Calculated properties

CuAl2-type FeZr2, (101) facet, 8.3 Å film / BLYP / density of states within about 0.2 eV of the Fermi level: 1.248 states/eV per atom